Simulation summary

Im-3m Li(110) on C2/c Pd5B2(201) was studied in r²SCAN+rVV10, where its interfacial work of separation equals 2.62 J m⁻², its minimum interfacial distance equals 2.34 angstrom and its ΔΦ (film relative to the substrate) equals -1.66 eV. the tetragonal Ca2ZnN2(001)/hexagonal ZnO(10-10) interface was studied in r²SCAN+rVV10, where its interfacial work of separation equals 1.36 J m⁻², its minimum interfacial distance equals 2.01 angstrom and its dipole potential step across the interface equals -2.23 eV. P-4m2 AlInP2(100) [zincblende (110)] on P63/mmc K3P(0001), fit 2 was studied in r²SCAN+rVV10, where its interfacial work of separation equals 0.676 J m⁻², its minimum interfacial distance equals 2.56 angstrom and its dipole potential step across the interface equals 2.42 eV. Within r²SCAN+rVV10, the tetragonal BaTiO3(110)/cubic PbS(100) interface, lattice match 2 is found to have an interfacial work of separation of 0.648 J m⁻², a minimum interfacial distance of 2.34 angstrom and a dipole potential step across the interface of -0.602 eV. Within r²SCAN+rVV10, the cubic SrHg(111)/hexagonal BaAg5(0001) interface is found to have an interfacial work of separation of 1.76 J m⁻², a minimum interfacial distance of 2.96 angstrom and a ΔΦ (film relative to the substrate) of -1.56 eV. P63/mmc Mg(0001) on Fd-3m SrPd2(111) was studied in r²SCAN+rVV10, where its interfacial work of separation equals 1.73 J m⁻², its minimum interfacial distance equals 2.70 angstrom and its ΔΦ (film relative to the substrate) equals 0.996 eV. Within r²SCAN+rVV10, Pm-3m RbAu(110) on P42/mnm MgF2(100) is found to have an interfacial work of separation of 0.315 J m⁻², a minimum interfacial distance of 2.73 angstrom and a dipole potential step across the interface of -1.13 eV. the rhombohedral CsICl2(01-12)/rhombohedral Ba3Nb2O8(0001) interface was studied in r²SCAN+rVV10, where its interfacial work of separation equals 0.221 J m⁻², its minimum interfacial distance equals 3.24 angstrom and its dipole potential step across the interface equals 0.581 eV. Within r²SCAN+rVV10, the cubic LiI(100)/monoclinic Ga2O3(100) interface is found to have an interfacial work of separation of 0.258 J m⁻², a minimum interfacial distance of 2.13 angstrom and a dipole potential step across the interface of 0.751 eV. the B1 KF(100)/cubic BN(110) interface was studied in r²SCAN+rVV10, where its interfacial work of separation equals 0.709 J m⁻², its minimum interfacial distance equals 1.52 angstrom and its dipole potential step across the interface equals -4.19 eV. Fdd2 Au2O3(010) on C2/m SrBi2O4(100) was studied in r²SCAN+rVV10, where its interfacial work of separation equals 1.15 J m⁻², its minimum interfacial distance equals 2.01 angstrom and its dipole potential step across the interface equals 2.79 eV. the zircon-type TaBO4(110)/SnSe(010) [Cmcm] interface was studied in r²SCAN+rVV10, where its interfacial work of separation equals 0.0802 J m⁻², its minimum interfacial distance equals 2.92 angstrom and its dipole potential step across the interface equals 0.628 eV. Within r²SCAN+rVV10, the CuAu-type NbIr(110)/tetragonal FePd(100) interface is found to have an interfacial work of separation of 4.21 J m⁻², a minimum interfacial distance of 2.38 angstrom and a ΔΦ (film relative to the substrate) of 0.553 eV. TiN(110) with a Cr(110) overlayer was studied in r²SCAN+rVV10, where its interfacial work of separation equals 3.69 J m⁻², its work of adhesion (lesser of the work of separation and twice the metal surface energy) equals 3.69 J m⁻², its Young's contact angle equals 79.8 degrees and its film–substrate separation equals 1.91 angstrom. Within r²SCAN+rVV10, the body-centered cubic Mo(110)/cubic CoAl(110) interface, lattice match 2 is found to have an interfacial work of separation of 4.90 J m⁻², a minimum interfacial distance of 2.52 angstrom and a ΔΦ (film relative to the substrate) of -0.485 eV. the rhombohedral KErTe2(10-14)/orthorhombic Si2CN4(100) interface was studied in r²SCAN+rVV10, where its interfacial work of separation equals 0.692 J m⁻², its minimum interfacial distance equals 2.29 angstrom and its dipole potential step across the interface equals -0.763 eV. R-3m KPrTe2(10-14) on F-43m InP(110) was studied in r²SCAN+rVV10, where its interfacial work of separation equals 0.399 J m⁻², its minimum interfacial distance equals 2.52 angstrom and its dipole potential step across the interface equals -0.768 eV. Within r²SCAN+rVV10, the cubic NbC(100)/cubic perovskite RbGeI3(100) interface (remark: this method failed a lab check: work of separation) is found to have an interfacial work of separation of 0.481 J m⁻². P63/mmc WSe2(0001) on P-3m1 SrZn2As2(0001) was studied in r²SCAN+rVV10, where its interfacial work of separation equals 0.381 J m⁻², its minimum interfacial distance equals 3.00 angstrom and its dipole potential step across the interface equals -0.264 eV. Fm-3m Li3Sb(110) on Pmn21 AgCd2GaS4(100) was studied in r²SCAN+rVV10, where its interfacial work of separation equals 0.922 J m⁻², its minimum interfacial distance equals 2.35 angstrom and its dipole potential step across the interface equals -0.437 eV. the L21 Co2FeGa(100)/cubic BaNbO3(100) interface, lattice match 2 was studied in r²SCAN+rVV10, where its interfacial work of separation equals 3.97 J m⁻², its minimum interfacial distance equals 1.93 angstrom and its ΔΦ (film relative to the substrate) equals 1.73 eV. Within r²SCAN+rVV10, the cubic HoTe(100)/α-Al(100) interface is found to have an interfacial work of separation of 1.17 J m⁻², a minimum interfacial distance of 2.91 angstrom and a ΔΦ (film relative to the substrate) of -0.933 eV. Within r²SCAN+rVV10, the hexagonal Ru(10-10)/tetragonal SrHBr(001) interface (remark: this method failed a lab check: work of separation) is found to have an interfacial work of separation of 0.884 J m⁻². Within r²SCAN+rVV10, the hexagonal Mg(0001)/face-centered cubic Au(111) interface is found to have an interfacial work of separation of 2.47 J m⁻², a minimum interfacial distance of 2.59 angstrom and a ΔΦ (film relative to the substrate) of -1.36 eV.